Calculated properties

## GaPd5Zr (space group P4/mmm)
HSE06 results
formation energy per atom: -0.92 eV/atom

## ordered In0.25Ga0.5Al0.25Sb (space group P3m1)
PET-MAD-S 1.6 (machine-learned potential) results
elastic stiffness c44: 21.17 GPa
polycrystalline Poisson's ratio ν (Hill average): 0.266
estimated Vickers hardness (empirical correlation): 3.960 GPa
longitudinal sound velocity vl (polycrystalline): 3.968 km s⁻¹
transverse elastic wave velocity in the polycrystal: 2.241 km s⁻¹
θD from elastic constants: 237.4 K

## Cs2SrCd2S4 (space group C2/m), on the lattice of Cs2SrZn2S4
revTPSS results
calculated lowest direct bandgap: 2.183 eV

## In2Sc3GdN6 (space group P3m1)
PET-OMat-S (machine-learned potential) results
bulk modulus: 172 GPa